Calculated properties

[ωB97M-V/SMD//B3LYP-D4] Si-O bond breaking by HF(aq) in SiO2 modeled as a SiF3-OSiF3 cluster, associative pathway, 3 additional explicit waters, etchant concentration 1 mol/L (remark: this method missed its lab check): electronic energy ΔE of the product complex referenced to the free reactants = -84.3 kJ/mol
[ωB97X-D3(BJ)] gas-phase reaction WCl5 + H2O2 → W(OOH)Cl4 + HCl: entropy change from separated reactants to the transition state on the doublet potential energy surface at 298 K and 1 bar = -162.7 J/(mol K), zero-point energy correction to the activation enthalpy from separated reactants (doublet pathway) = -8.6 kJ/mol